amorphous In-Ga-Zn-O (In:Ga:Zn = 1:3:2), Zn atom (bonded to 5 O; 3.10 Å from the defect) at an O vacancy (charge +2; the missing O was bonded to 1 In, 1 Ga and 1 Zn; nearest metals Zn at 2.4 Å, In at 2.5 Å, Ga at 2.8 Å, Zn at 3.1 Å and Zn at 3.3 Å)
functional: HSE06 on r2SCAN geometries
remark: such values missed their lab check; a learned potential made the glass
zinc-67 quadrupolar coupling C_Q: 24.0 MHz

gas-phase dissociation Mo(NMe2) → Mo + NMe2
functional: PBE0-D3(BJ)//ωB97X-D3(BJ)
remark: not checked against measurements
BDE(0 K): 2.11 eV